First-principles data

Compound; Symmetry; Functional; Result
OsO3; P21/c; r2SCAN+rVV10; net spin moment 0.0 μ_B/atom
tetragonal Mn2FeCo; P4mm; DFT-r2SCAN; formation energy from the elements -0.1 eV per atom